Computed values

Calculations on Ba2Au4AlGe3 (P-4m2) with PBEsol yield a single-crystal elastic constant C33 of 109.2 GPa, a single-crystal elastic constant C44 of 42.55 GPa and a Poisson's ratio νH in the Hill approximation of 0.312. With SCAN, we obtain for Li8TeSe3O16 (P2) an average volume per atom of 10 A^3/atom. With r²SCAN+rVV10, we obtain for a neutral Br-on-Pb antisite (site 2 of 2) in KNaPb2Br6 (R3) (30-atom cell, from the pure elements) (remark: doubtful: it includes the strain energy of another functional's geometry) a formation energy of 4.0 eV. Calculations on a neutral vacant fluorine site (Va_{F}) (2-fold site) in trigonal CsRbTeF6 (P3, #143) (cell size N_atoms = 27) with r2SCAN (remark: doubtful) yield a calculated max. energy gap near EF of 2.116 eV.